[GGA-PBEsol] ZrO2:Er (Pca2₁, 6.25% cation-site substitution, 1.56% of O sites vacant for charge balance), (111) layer strained biaxially by -2%, random alloy modelled by a single Zr30Er2O63 SQS, no domain walls, long axis as 1 and polarization direction as 3, fluorite taken as the nonpolar reference (remark: not checked against measurements): piezoelectric constant e33 = -1.88 C/m², piezoelectric constant e31 = -0.68 C/m², piezoelectric constant e32 = -1.84 C/m², piezoelectric constant e15 = -0.07 C/m², piezoelectric constant e24 = 0.83 C/m²
[transition-state theory on HSE06-D3(BJ)//r2SCAN+rVV10] amorphous SiO2 with 4.1 OH per nm², reaction [C2H5O]* + MoOCl4 → Cl* + [C2H5O]MoOCl3 at a full inhibitor layer of ethanol (bound by EtOH + OH* → C2H5O* + H2O; 3.4 per nm²), less one molecule per cell,, 1.45 nm² cell, gas at 10 Pa (remark: not checked against measurements; one patch of a glass that a learned potential made; the slab has a lower form; with estimated vibrations): log10 of the net rate per site in s⁻¹, ignoring competing reactions (250 °C) = -4.9, log10 of the net rate per site in s⁻¹, ignoring competing reactions (400 °C) = -4.1, log10 of the net rate per site in s⁻¹, ignoring competing reactions (550 °C) = -3.5
[CCSD(T)//ωB97X-D3(BJ)] Nb⁺ + OH + 2e⁻ product channel in the electron ionization of gas-phase Nb(OH) (remark: not checked against measurements; an atom's spin-orbit lowering may be too small): thermochemical threshold energy at 0 K = 11.55 eV
[optB88-vdW//rev-vdW-DF2] CH3CHCH2 adsorbed on the Ru (10-11) facet (remark: the same calculation in rev-vdW-DF2 missed its lab check on binding energies): harmonic free energy of adsorption at 10 Pa (200 °C) = -0.26 eV, harmonic free energy of adsorption at 10 Pa (300 °C) = 0.01 eV, harmonic free energy of adsorption at 10 Pa (400 °C) = 0.27 eV
[one-shot HSE06 on r2SCAN+rVV10 orbitals and geometries] vacuum-separated HfO2 (110) slab containing 6 cation planes and constructed from the tetragonal structure (space group P42/nmc), 3.6 × 3.6 × 5.2 Å cell setting, bare surfaces, lateral lattice parameters relaxed under symmetry constraints, areas from the unrelaxed slab (remark: not checked against measurements; keeps its phase only while its symmetry is held; the k-mesh can miss a band edge): electron affinity (from the bulk band edge, mean of both faces) = 2.77 eV
[ωB97M-V//ωB97X-D3(BJ)] gas-phase dissociative ionization e⁻ + Si(SiMe3)F3 → SiF3⁺ + SiMe3 + 2 e⁻ (remark: not checked against measurements): thermochemical threshold energy at 0 K = 12.84 eV
[PBE0-D3(BJ)/SMD//B3LYP-D4] W-O bond breaking by H3PO4(aq) in WO3 modeled as a WO2(OH)-OWO2OH cluster, 3 additional explicit water molecules, 1 M etchant, pathway in which the metal first binds the incoming group (remark: this method missed its lab check; no saddle was found, so a constrained structure stands in for it; in ωB97M-V/SMD it lies below a neighboring minimum, so is no barrier from that side; includes the metal's uptake of water; the metal may hold too few waters; forms with a further bridge, which can be much lower, were left out): Gibbs energy of the third transition state relative to the separated reactants (W-O breaks, 25 °C) = -6.9 kJ/mol
[r2SCAN+rVV10] freestanding ZrO2 membrane with (100) faces and 3 cation layers, derived from the polar oIII polymorph (Pca2_1), bulk polarization along c, pristine surfaces (remark: not checked against measurements; the film left that phase as it relaxed, and what it became depends on the search): excess stress per face along the cell's 5.06 Å edge (positive if tensile) = 1.18 N/m, excess stress per face perpendicular to the cell's 5.06 Å edge (positive if tensile) = 1.54 N/m, magnitude of the shear excess stress per face along the cell's 5.06 Å edge = 0.03 N/m
[r2SCAN+rVV10] Hf-substituted wurtzite Al0.75Sc0.25N (cation-site fraction 18.8%) with compensating cation vacancies (cation-site fraction 6.25%), fully relaxed Al24Sc12Hf9N48 supercell, one special quasi-random structure: volume per cation site = 23.46 Å³, c/a ratio = 1.348, mean internal parameter u = 0.4531
[DD-RSH-CAM] Si2ON2 (Cmc21), Ti on Si's site (remark: this charge state isn't settled): distance from the Ti atom to its nearest neighbour, N (charge -3) = 1.99 Å, displacement of the Ti atom from the lattice site (charge -3) = 0.49 Å
[ωB97X-D3(BJ)] the gas-phase ligand exchange Co(CH2CHCH2)(CO)3 + Al(CH3)2Cl → CoCl(CO)3 + Al(CH2CHCH2)(CH3)2: transition-state entropy at 298 K and 1 bar (relative to the separated reactants, singlet path, step 1 of 2) = -179.9 J/(mol K), zero-point contribution to the transition-state enthalpy (relative to the separated reactants, singlet path, step 1 of 2) = 0.5 kJ/mol
[ωB97M-V//ωB97X-D3(BJ)] gaseous GaCl(dmp), name: chloro(3-dimethylaminopropyl)gallium (remark: not checked against measurements): adiabatic ionization energy = 5.53 eV